Simulation summary

| Crystal | Symmetry | Method | K-site V_zz [×10²¹ V/m²] | Potassium electric field gradient (EFG) asymmetry parameter | Unsigned quadrupole coupling constant (QCC) of K [MHz] | Highest nuclear quadrupole resonance frequency of potassium [MHz] | Mn-site V_zz [×10²¹ V/m²] | Manganese electric field gradient (EFG) asymmetry parameter |
|---|---|---|---|---|---|---|---|---|
| monoclinic K2MnU2Se6 | C2/m | r2SCAN+rVV10 | -1.58 | 0.04 | 2.31 | 1.15 | -1.08 | 0.91 |